{"compound": "hexagonal Zr₂Ga", "space_group": "P6₃/mmc, No. 194", "method": "r2SCAN", "√⟨v_F²⟩ [10⁵ m/s]": 3.75}
{"compound": "rhombohedral PbHfO₃", "space_group": "R3c, No. 161", "method": "at 0 K, r2SCAN", "maximum clamped Pockels coefficient r^S [pm/V]": 14.24, "constant-strain EO figure of merit n³r in the most favorable direction [pm/V]": 177.2, "maximum ratio of clamped n³r to the dielectric constant in the field direction [pm/V]": 3.91}
{"compound": "K2LiTlF6", "space_group": "Fm-3m", "method": "r2SCAN", "remark": "without LO-TO splitting", "top zone-centre optical mode [cm^-1]": 502}
{"compound": "orthorhombic Ca₂PtO₄", "space_group": "Cmmm, No. 65", "method": "r2SCAN", "calculated minimum direct energy gap [eV]": 1.98}
{"compound": "tetragonal Nb₅Ge₃", "method": "r2SCAN, from the Fermi surface", "⟨ħω_p⟩ [eV]": 2.78}
{"compound": "CeIr2B2C", "space_group": "I4/mmm", "method": "r2SCAN", "maximum local moment m_max [Bohr magnetons]": 0.46, "J_s [T]": 0.00, "absolute spin polarisation at the Fermi level [%]": 0.0, "min(E_non-FM) − E_FM [meV per magnetic atom]": -9}
{"compound": "cubic RbH", "space_group": "Pm3̄m, No. 221", "method": "a calculation of effective masses (r2SCAN on HSE06's structure, without spin-orbit coupling)", "hole effective mass in the lightest direction [m_0]": 0.60, "m_h* along the heaviest direction [m_0]": 0.60, "splitting between the top two valence bands at the VBM [eV]": 3.00, "minimum interband spacing to the next-higher band over near-edge electron states [eV]": 2.83, "smallest energy separation to the next band among states near the valence band maximum [eV]": 3.00}
{"compound": "Y2ReOs3", "space_group": "P63/mmc", "method": "r2SCAN", "V/N [Å³/atom]": 18}